Relaxed structures from a DFT study of interstitial O at the As core of the 90° Shockley partial in GaAs (F-43m)

They can include metastable forms and reference structures, such as a clean host or a free molecule. Learned potentials proposed many of the starting structures, and made any amorphous part.

The defect in the dipole's cell (As288Ga288O), relaxed in r2SCAN:
577
Lattice="19.6274 -19.6999 0.0151 21.968 19.6999 -0.0305 0 0 16.0337" pbc="T T T"
Ga 24.898 -12.683 0.004
As 10.975 -10.269 0.015
As 17.96 -10.259 0.006
As 24.867 -10.242 0.01
Ga 27.168 -9.453 0.001
Ga 20.283 -9.439 0.01
As 20.324 -6.981 0.017
As 27.179 -7.011 0.021
Ga 29.478 -6.256 0.037
Ga 22.641 -6.152 0.02
Ga 8.598 -6.112 0.012
Ga 15.704 -6.145 0.004
As 8.506 -3.656 0.011
As 15.836 -3.688 0.004
As 22.762 -3.695 0.028
Ga 18.197 -2.874 0.015
Ga 25.076 -2.857 0.031
As 18.538 -0.431 0.018
As 25.363 -0.405 0.038
Ga 20.858 0.418 0.011
Ga 27.675 0.445 0.032
As 21.136 2.866 0.018
As 28.092 2.877 0.047
As 14.357 2.994 0.002
Ga 16.642 3.736 0.014
Ga 23.462 3.709 0.027
As 30.568 6.126 0.046
As 16.712 6.17 0.015
As 23.577 6.165 0.014
Ga 32.921 6.933 -0.001
Ga 19.004 6.977 0.009
Ga 25.902 6.991 0.023
As 12.128 9.4 -0.004
As 19.027 9.424 0.003
As 25.943 9.45 0.002
Ga 14.433 10.164 0.033
Ga 21.32 10.262 -0.007
Ga 28.269 10.272 0.01
As 28.246 12.734 -0.013
Ga 23.583 13.547 -0.025
As 29.504 -3.815 0.061
As 3.44 -0.411 0.064
Ga 7.908 0.399 0.054
Ga 30.485 3.651 0.11
As 14.411 12.596 0.072
Ga 31.789 -3.131 0.174
Ga 13.893 0.611 0.281
As 32.123 -0.727 0.511
As 34.472 -0.769 1.271
Ga 11.646 0.604 1.311
Ga 12.182 -6.05 1.941
As 12.246 -3.568 1.853
Ga 35.037 -3.123 1.942
Ga 39.185 0.437 1.871
As 10.966 2.926 1.901
As 19.991 15.991 1.939
Ga 22.273 16.828 1.944
As 21.897 19.28 1.922
As 16.949 -16.807 1.974
Ga 19.267 -15.986 1.988
As 19.158 -13.533 2.001
As 26.038 -13.508 1.992
Ga 14.452 -12.753 2.005
Ga 21.467 -12.716 2.006
As 14.46 -10.268 2.002
As 21.434 -10.261 2.012
As 28.296 -10.267 2.001
Ga 30.607 -9.531 2.016
Ga 9.817 -9.39 2.023
Ga 16.797 -9.436 2.013
Ga 23.736 -9.433 2.018
As 30.589 -7.108 2.027
As 16.841 -6.968 2.024
As 23.766 -6.981 2.024
As 9.832 -6.897 2.01
Ga 19.179 -6.156 2.024
Ga 26.069 -6.174 2.026
As 5.025 -3.663 2.011
As 19.307 -3.697 2.036
As 26.156 -3.717 2.035
Ga 21.643 -2.861 2.033
Ga 14.692 -2.812 1.989
As 28.722 -0.46 2.022
As 21.926 -0.41 2.044
Ga 4.646 0.427 2.049
Ga 24.251 0.442 2.036
As 4.233 2.874 1.988
As 17.717 2.857 2.021
As 24.604 2.885 2.039
Ga 34.116 3.504 2.031
Ga 20.018 3.688 2.028
Ga 6.488 3.753 1.958
Ga 13.208 3.812 1.979
As 34.091 6.035 1.986
As 20.129 6.143 2.015
As 13.267 6.231 2.012
As 27.069 6.167 2.034
Ga 8.697 7.004 1.954
Ga 15.575 6.961 2.021
Ga 22.433 6.986 2.019
As 15.587 9.394 2.031
As 22.473 9.445 2.001
As 29.457 9.447 2.017
Ga 17.871 10.226 2.004
Ga 24.785 10.279 2.005
As 17.834 12.677 1.986
As 24.761 12.739 1.984
Ga 20.111 13.531 1.972
Ga 27.08 13.577 1.992
Ga 32.876 -6.349 2.106
Ga 28.453 -2.919 2.056
Ga 7.348 -2.787 2.055
As 15.217 -0.403 2.074
Ga 17.51 0.4 2.054
As 31.669 2.739 2.113
Ga 26.964 3.706 2.063
Ga 29.418 6.965 2.057
As 32.798 -3.921 2.214
As 7.028 -0.335 2.197
Ga 31.008 0.357 2.429
O 34.416 0.271 2.673
As 11.76 -0.363 3.641
Ga 11.197 -2.751 3.914
As 38.08 -0.411 3.864
Ga 1.095 0.425 3.941
Ga 9.854 3.801 3.929
Ga 18.843 16.835 3.934
As 20.426 -16.819 3.99
Ga 22.722 -15.993 4.007
As 15.69 -13.503 4.003
As 22.611 -13.543 4.011
Ga 18.01 -12.695 4.008
Ga 24.904 -12.721 4.011
As 10.981 -10.263 4.02
As 24.862 -10.275 4.018
As 17.978 -10.243 4.013
Ga 27.157 -9.479 4.012
Ga 13.305 -9.386 4
Ga 20.297 -9.431 4.018
As 20.334 -6.977 4.024
As 27.155 -7.045 4.028
As 13.327 -6.897 3.983
Ga 29.463 -6.335 4.032
Ga 15.686 -6.11 4.027
Ga 22.646 -6.149 4.028
Ga 8.677 -5.997 4.021
As 29.449 -3.918 4.034
As 22.765 -3.695 4.035
As 36.223 -3.75 3.971
As 15.785 -3.645 4.043
As 8.703 -3.49 4.023
Ga 3.781 -2.868 3.995
Ga 18.17 -2.854 4.042
Ga 25.075 -2.869 4.04
As 3.422 -0.415 3.987
As 25.344 -0.416 4.042
Ga 27.646 0.405 4.003
Ga 35.762 0.53 3.957
As 14.281 2.865 3.969
As 21.146 2.868 4.037
As 35.45 2.947 4.031
As 7.569 3 3.988
Ga 16.579 3.666 4.017
Ga 23.471 3.711 4.043
Ga 37.775 3.753 3.965
As 16.683 6.119 4.021
As 9.842 6.232 3.95
As 23.59 6.172 4.025
Ga 18.98 6.948 4.014
Ga 32.939 6.941 3.994
Ga 12.134 7.009 4.015
Ga 25.916 7.005 4.031
As 12.127 9.436 4.024
As 19.015 9.401 4
As 25.966 9.473 4.009
Ga 14.441 10.174 4.037
Ga 21.307 10.252 3.999
Ga 28.298 10.315 4.012
As 21.272 12.71 3.975
As 28.307 12.797 3.992
Ga 16.683 13.484 3.985
Ga 23.57 13.542 3.978
As 23.451 15.997 3.952
As 18.518 -0.412 4.112
Ga 14.059 0.391 4.061
Ga 20.861 0.417 4.085
As 28.138 2.835 4.063
Ga 30.565 3.601 4.125
As 30.595 6.093 4.069
As 14.426 12.605 4.066
Ga 31.664 -3.059 4.235
Ga 8.072 0.612 4.282
As 31.174 -0.651 4.745
Ga 10.308 0.599 5.328
As 28.904 -0.604 5.844
As 34.831 -0.479 5.901
Ga 39.279 0.433 5.867
As 10.935 2.923 5.911
As 20.009 15.99 5.938
As 21.99 19.293 5.933
As 16.968 -16.813 5.992
Ga 19.277 -15.987 6.004
As 19.164 -13.532 6.014
As 26.039 -13.5 6.029
Ga 14.513 -12.684 6.013
Ga 21.472 -12.716 6.02
As 21.436 -10.26 6.024
As 28.308 -10.257 6.016
As 14.49 -10.22 6.004
Ga 30.61 -9.482 6.044
Ga 9.818 -9.388 6.023
Ga 16.823 -9.414 6.018
Ga 23.737 -9.436 6.023
As 16.864 -6.956 6.018
As 23.765 -6.986 6.033
As 9.83 -6.897 6.023
Ga 26.068 -6.191 6.036
Ga 19.2 -6.147 6.03
Ga 12.179 -6.05 6.007
As 4.996 -3.688 5.995
As 19.334 -3.693 6.035
As 26.142 -3.744 6.05
As 12.232 -3.564 6.008
Ga 28.439 -3.006 6.026
Ga 21.673 -2.859 6.05
Ga 35.091 -2.942 5.978
Ga 7.306 -2.805 6.002
Ga 4.46 0.418 6.029
As 4.225 2.881 6.001
As 17.691 2.854 6.031
As 24.626 2.887 6.049
Ga 13.226 3.708 5.982
Ga 20.005 3.681 6.031
Ga 26.983 3.699 6.044
Ga 6.492 3.759 6.016
As 20.121 6.139 6.02
As 13.252 6.159 6.005
As 27.078 6.163 6.035
As 34.153 6.187 6.014
Ga 15.555 6.938 6.022
Ga 8.705 7.003 5.972
Ga 22.426 6.982 6.021
Ga 29.423 6.974 6.048
As 15.581 9.377 6.032
As 22.467 9.44 6.004
As 29.457 9.454 6.018
Ga 17.87 10.208 5.997
Ga 24.778 10.271 6.006
As 17.847 12.657 5.97
As 24.749 12.729 5.984
Ga 20.12 13.53 5.975
Ga 27.065 13.56 5.985
Ga 22.29 16.833 5.955
As 30.606 -7.05 6.057
Ga 32.908 -6.308 6.079
As 32.888 -3.873 6.142
Ga 14.646 -2.784 6.069
As 6.744 -0.396 6.08
As 22.019 -0.414 6.07
Ga 17.326 0.411 6.104
Ga 24.35 0.439 6.082
As 31.925 2.835 6.136
Ga 34.244 3.735 6.05
As 14.932 -0.335 6.215
Ga 32.611 0.456 6.366
As 10.193 -0.386 7.637
Ga 35.986 0.399 7.819
As 36.271 -3.824 7.932
Ga 10.815 -2.772 7.912
As 38.271 -0.43 7.907
Ga 9.867 3.771 7.931
As 20.431 -16.817 8.012
Ga 22.723 -15.989 8.019
As 15.684 -13.522 8.017
As 22.624 -13.531 8.025
Ga 18.006 -12.701 8.022
Ga 24.907 -12.671 8.023
As 10.981 -10.232 8.038
As 17.977 -10.241 8.026
As 24.883 -10.226 8.028
Ga 13.319 -9.404 8.013
Ga 20.299 -9.425 8.031
Ga 27.187 -9.426 8.021
As 20.342 -6.966 8.039
As 27.213 -6.976 8.04
As 13.361 -6.934 7.992
Ga 8.596 -6.11 8.027
Ga 15.712 -6.134 8.025
Ga 22.661 -6.14 8.044
As 8.501 -3.654 8.026
As 15.843 -3.68 8.025
Ga 3.812 -2.858 8.012
Ga 18.205 -2.867 8.041
As 18.554 -0.425 8.046
As 25.597 -0.412 8.024
Ga 1.124 0.426 8.006
Ga 20.882 0.418 8.049
As 35.454 2.83 8.012
As 7.622 2.883 7.997
As 21.142 2.869 8.037
As 28.207 2.868 8.029
As 14.353 2.993 8.019
Ga 16.636 3.739 8.032
Ga 23.468 3.711 8.04
Ga 37.762 3.72 7.984
As 30.608 6.116 8.046
As 9.835 6.207 7.972
As 16.709 6.172 8.03
As 23.579 6.167 8.029
Ga 12.132 6.982 8.006
Ga 19.001 6.98 8.019
Ga 25.905 6.988 8.03
Ga 32.939 6.985 8.016
As 12.129 9.416 8.022
As 19.028 9.424 8.005
As 25.943 9.448 8.014
Ga 14.437 10.173 8.033
Ga 21.319 10.265 8.005
Ga 28.269 10.275 8.017
As 21.284 12.721 7.983
As 28.244 12.737 7.998
Ga 16.706 13.435 7.972
Ga 23.585 13.551 7.988
As 23.474 16.005 7.964
Ga 18.875 16.802 7.95
Ga 29.517 -6.187 8.06
As 22.8 -3.68 8.056
As 29.579 -3.725 8.066
Ga 25.128 -2.848 8.065
As 3.457 -0.408 8.077
Ga 7.899 0.401 8.068
Ga 28.026 0.418 8.055
Ga 30.606 3.628 8.099
As 14.427 12.606 8.053
Ga 31.899 -3.033 8.199
Ga 13.883 0.611 8.298
As 32.518 -0.637 8.605
Ga 11.637 0.604 9.326
As 34.793 -0.675 9.627
As 12.243 -3.564 9.871
Ga 35.154 -3.092 9.947
Ga 39.313 0.437 9.93
As 10.962 2.926 9.917
As 16.98 -16.815 10.008
Ga 19.285 -15.977 10.019
As 19.17 -13.526 10.024
As 26.045 -13.498 10.012
Ga 14.476 -12.73 10.022
Ga 21.479 -12.704 10.028
As 14.472 -10.251 10.023
As 21.45 -10.248 10.032
As 28.306 -10.246 10.022
Ga 30.611 -9.491 10.04
Ga 9.814 -9.376 10.044
Ga 16.808 -9.425 10.032
Ga 23.754 -9.415 10.037
As 16.852 -6.958 10.043
As 23.797 -6.96 10.045
As 9.829 -6.887 10.03
Ga 19.191 -6.146 10.043
Ga 26.106 -6.141 10.048
Ga 12.181 -6.045 9.961
As 5.022 -3.663 10.028
Ga 14.689 -2.809 10.006
As 22.024 -0.404 10.047
Ga 24.4 0.429 10.03
As 4.236 2.879 10.009
As 17.715 2.862 10.035
As 24.636 2.883 10.033
Ga 34.167 3.603 10.014
Ga 20.016 3.695 10.039
Ga 26.997 3.688 10.04
Ga 6.49 3.76 9.978
Ga 13.205 3.812 9.995
As 34.109 6.097 10.004
As 13.266 6.23 10.027
As 20.126 6.15 10.027
As 27.081 6.156 10.027
Ga 8.702 7.019 9.973
Ga 15.573 6.964 10.033
Ga 22.431 6.99 10.03
Ga 29.424 6.971 10.044
As 15.587 9.397 10.038
As 22.47 9.449 10.015
As 29.457 9.453 10.021
Ga 17.878 10.209 10.01
Ga 24.784 10.28 10.016
As 17.853 12.65 9.983
As 24.759 12.74 9.999
Ga 20.126 13.517 9.989
Ga 27.078 13.577 10.007
As 20.02 15.971 9.958
Ga 22.296 16.819 9.969
As 21.985 19.277 9.968
As 30.609 -7.055 10.058
Ga 32.919 -6.359 10.094
As 19.329 -3.687 10.055
As 26.235 -3.68 10.068
Ga 28.552 -2.871 10.093
Ga 7.345 -2.788 10.073
Ga 21.671 -2.849 10.053
As 15.211 -0.4 10.088
Ga 4.648 0.43 10.072
Ga 17.503 0.405 10.066
As 32.92 -3.943 10.177
As 29.016 -0.43 10.162
As 7.029 -0.335 10.215
As 31.738 2.835 10.166
Ga 31.375 0.418 10.443
As 11.755 -0.362 11.656
Ga 35.76 0.385 11.693
Ga 11.194 -2.75 11.932
As 38.122 -0.437 11.861
Ga 9.854 3.799 11.945
As 20.44 -16.817 12.02
Ga 22.733 -15.984 12.031
As 15.663 -13.552 12.021
As 22.623 -13.531 12.031
Ga 17.991 -12.72 12.027
Ga 24.916 -12.702 12.03
As 10.979 -10.256 12.039
As 17.971 -10.26 12.03
As 24.884 -10.248 12.037
Ga 13.302 -9.386 12.019
Ga 20.293 -9.436 12.035
Ga 27.181 -9.436 12.033
As 20.342 -6.978 12.04
As 13.326 -6.897 12
Ga 15.685 -6.11 12.043
Ga 22.658 -6.14 12.045
Ga 8.674 -5.995 12.041
As 36.282 -3.848 11.963
As 8.7 -3.489 12.043
Ga 3.785 -2.872 12.022
As 3.441 -0.417 12.024
Ga 1.125 0.427 11.993
As 35.396 2.812 11.99
As 14.281 2.864 11.983
As 21.152 2.871 12.039
As 7.57 2.998 12.006
Ga 16.578 3.672 12.032
Ga 23.48 3.71 12.038
Ga 37.733 3.69 11.976
As 16.681 6.125 12.037
As 9.842 6.23 11.966
As 23.591 6.171 12.03
Ga 18.98 6.949 12.031
Ga 12.133 7.007 12.028
Ga 25.919 7 12.03
Ga 32.926 6.952 12.015
As 12.129 9.434 12.035
As 19.014 9.4 12.019
As 25.965 9.469 12.017
Ga 21.308 10.248 12.019
Ga 28.297 10.312 12.022
As 21.274 12.704 12.001
As 28.305 12.795 12.007
Ga 16.713 13.414 11.993
Ga 23.573 13.536 12.001
As 23.456 15.99 11.983
Ga 18.87 16.807 11.952
As 27.205 -6.987 12.052
Ga 29.511 -6.221 12.069
As 29.572 -3.766 12.102
As 22.798 -3.684 12.051
As 15.785 -3.644 12.056
Ga 18.17 -2.852 12.05
Ga 25.119 -2.847 12.063
As 18.529 -0.41 12.108
As 25.467 -0.4 12.069
Ga 14.054 0.392 12.075
Ga 20.878 0.419 12.062
Ga 27.808 0.443 12.105
As 28.124 2.884 12.077
Ga 30.506 3.672 12.139
As 30.576 6.141 12.072
Ga 14.444 10.162 12.051
As 14.436 12.585 12.076
Ga 31.878 -3.08 12.209
Ga 8.07 0.61 12.303
As 32.341 -0.671 12.558
Ga 10.307 0.599 13.347
As 34.669 -0.675 13.545
Ga 35.104 -3.088 13.935
Ga 39.238 0.419 13.901
As 10.936 2.921 13.927
As 16.954 -16.827 14.004
Ga 19.269 -15.991 14.019
As 19.157 -13.537 14.031
As 26.039 -13.503 14.046
Ga 14.457 -12.748 14.021
Ga 21.468 -12.714 14.036
As 14.462 -10.267 14.017
As 21.438 -10.257 14.04
As 28.303 -10.265 14.032
Ga 9.816 -9.391 14.045
Ga 16.8 -9.442 14.031
Ga 23.742 -9.423 14.037
As 16.851 -6.978 14.031
As 23.78 -6.968 14.049
As 9.829 -6.9 14.042
Ga 19.188 -6.159 14.04
Ga 12.177 -6.052 14.024
As 4.999 -3.694 14.019
As 19.324 -3.703 14.041
As 12.232 -3.565 14.024
Ga 21.661 -2.864 14.048
Ga 7.307 -2.808 14.025
Ga 24.308 0.443 14.048
As 4.23 2.879 14.022
As 17.695 2.856 14.042
Ga 34.105 3.572 14.018
Ga 13.228 3.705 13.997
Ga 20.01 3.68 14.04
Ga 6.495 3.757 14.034
As 20.122 6.139 14.037
As 34.089 6.072 14.009
As 13.254 6.154 14.017
As 27.064 6.182 14.049
Ga 15.555 6.938 14.042
Ga 8.704 6.997 13.987
Ga 22.431 6.976 14.035
As 22.468 9.435 14.023
As 29.451 9.464 14.037
Ga 17.872 10.196 14.026
Ga 24.781 10.264 14.022
As 17.848 12.64 14.007
As 24.75 12.722 14.005
Ga 20.118 13.522 14.001
Ga 27.066 13.553 14.005
As 20.004 15.983 13.974
Ga 22.286 16.828 13.983
As 21.963 19.287 13.959
Ga 30.603 -9.499 14.052
As 30.6 -7.071 14.07
Ga 32.911 -6.379 14.106
Ga 26.087 -6.15 14.054
As 26.198 -3.691 14.072
Ga 28.505 -2.88 14.097
Ga 14.646 -2.784 14.082
As 6.749 -0.399 14.108
As 21.991 -0.417 14.054
As 28.873 -0.431 14.148
Ga 4.469 0.417 14.061
Ga 17.329 0.411 14.105
As 24.606 2.891 14.055
Ga 26.95 3.725 14.069
Ga 29.407 6.99 14.068
As 15.578 9.378 14.056
As 32.891 -3.968 14.195
As 14.934 -0.335 14.224
As 31.677 2.79 14.159
Ga 31.227 0.364 14.43
Ga 35.704 0.421 15.594
As 10.2 -0.386 15.657
Ga 10.819 -2.774 15.93
As 38.059 -0.433 15.86
Ga 9.869 3.767 15.948
As 20.425 -16.823 16.024
Ga 22.718 -15.994 16.034
As 15.65 -13.549 16.027
As 22.616 -13.539 16.039
Ga 17.981 -12.72 16.034
Ga 13.306 -9.424 16.025
As 13.355 -6.949 16.005
As 36.23 -3.824 15.972
Ga 3.809 -2.86 16.032
Ga 1.099 0.42 16.027
As 35.375 2.816 15.992
As 7.625 2.879 16.015
Ga 37.721 3.692 15.978
As 9.835 6.201 15.986
Ga 12.134 6.969 16.019
As 21.281 12.719 16.009
Ga 16.687 13.428 15.999
As 23.471 16.003 15.988
Ga 18.831 16.813 15.963
